compound & case & method & remark & relaxation volume in charge state +1 with the Fermi level at the valence band maximum [Å^3] & trace of the relaxation volume tensor for q = +1, EF at the CBM [Å^3] \\
\hline
4H-silicon carbide & Al_i center, in the most stable geometry along its diffusion pathway & PBEsol & a rival form or path lies close; not checked against measurements & 14.3 & 14.5 \\